Computed values

compound & symmetry & case & measured & theory & remark & calculated Eg [eV] \\
\hline
PbSn4SeTe4 & I4/mmm & (100) surface, 8.8 Å film & - & rev-vdW-DF2 & - & 0.47 \\
Ca2 In1 Ir2 & P4/mbm & - & - & DFT (LDA) & - & 0.00 \\
Au2 Ca1 In2 (100) surface & I4/mmm & t_film = 4.3 Å & - & rMS-RPBEl & - & 0.00 \\
Mg4VO5 & I4/m & (001) surface, 8.5 Å film & - & N12-SX & not the ground state & 1.31 \\
RbMgCrF6 & P312 & (11-20) surface, 5.2 Å film & - & DFT-HSE06 & - & 4.57 \\
Ga2 Hg1 Po4 (101) surface & I-42m & t_film = 16.5 Å & - & DFT-PBEsol & - & 0.28 \\
Ca2 O1 S1 & Pmmn & - & - & DD-RSH-CAM & - & 4.41 \\
SrLaSi4 & I-4m2 & (100) surface, 8.7 Å film & - & DFT-HSE06 & - & 0.00 \\
FeNi5 & Cmmm & (010) surface, 5.2 Å film & - & HSEsol & - & 0.00 \\
Ni5Al & P-62m & (10-10) surface, 11.2 Å film & - & r2SCAN+rVV10 & - & 0.00 \\
Nb5AlSn2 & I4/mcm & - & - & DFT-r2SCAN & - & 0.00 \\
Ag1 I4 K1 Li2 & Aem2 & - & - & DFT-HSE06 & - & 3.97 \\
Ag5 Al4 Ni3 Ti4 & P-43m & - & - & DFT-PBEsol & - & 0.00 \\
Hf1 Mo2 Nb6 & C2/m & - & - & HISS & - & 0.00 \\
calcium tungstate (010) surface & P2/c & t_film = 17.3 Å & - & DFT-HSE06 & - & 5.23 \\
Mo1 Ta1 V1 (100) surface & P4/nmm & t_film = 6.2 Å & - & DFT-r2SCAN & - & 0.00 \\
InGa4Sb5 & Imm2 & - & - & DFT-HSE06 & - & 0.55 \\
Ca2 In1 Pd4 Sn1 (10-10) surface & P-3m1 & t_film = 11.8 Å & - & AM05 & - & 0.00 \\
Ba1 Cd2 Cs2 Te4 (010) surface & C2/m & t_film = 7.1 Å & - & DFT-HSE06 & - & 1.04 \\
As1 In5 N1 P3 (010) surface & Cm & t_film = 4.0 Å & - & HISS & - & 2.80 \\
InSbS & C2/m & sheet, 2 layers & - & HSEsol & - & 2.02 \\
C1 F2 Y2 (11-20) surface & P-3m1 & t_film = 5.4 Å & - & WC & - & 0.47 \\
NaCl-type radium oxide (110) surface & - & t_film = 10.0 Å & - & DFT-HSE06 & - & 1.81 \\
Cu2 S3 Si1 (010) surface & Fdd2 & t_film = 5.5 Å & bulk Cu2 S3 Si1 (phase not stated): band gap 2.56 eV & DFT-HSE06 & - & 1.19 \\
Cl12 Mo1 Rb2 W1 & R-3m & - & - & DFT (LDA) & - & 0.00 \\
Cd2BiSbO6 & R3 & - & - & GW (G0W0@PBEsol) & - & 2.72 \\
hP6-tungsten diboride & - & - & - & WC & - & 0.00 \\
Ba1 Cu2 Si1 (100) surface & Pmmn & t_film = 8.3 Å & - & DFT-r2SCAN & - & 0.00 \\
Ga4 Mg2 Zn3 (110) surface & Fmmm & t_film = 8.8 Å & - & DFT-HSE06 & - & 0.00 \\
Br4 Fr1 K2 Rb1 & P2/m & - & - & DFT-r2SCAN & - & 4.69 \\
Ge2 S1 Se1 Sn2 Te2 & Pm & - & - & DFT-HSE06 & - & 0.81 \\
η-AuSn4 & Ccce & - & - & DFT-HSE06 & - & 0.00 \\